DFT results

Calculations on In$_5$Ga$_3$Se$_7$S (space group #156) (P = 0.5 GPa) with r2SCAN+D3(BJ) yield a calculated smallest direct gap of 0.879 eV.
Calculations on C2N2S2Se (space group Pnma) with rVV10 yield a calculated smallest direct gap of 2.034 eV.
With DD-r2SCANH, we obtain for NaAgS (space group #67) a calculated smallest direct gap of 4.151 eV.
With HSE06+D3, we obtain for CSe2 (space group P42/mnm) a calculated smallest direct gap of 3.233 eV, a C$_{11}$ of 2.76 GPa, a C$_{12}$ of 2.83 GPa, a C$_{13}$ of 2.49 GPa, a C$_{33}$ of 4.02 GPa and a C$_{44}$ of 0.96 GPa.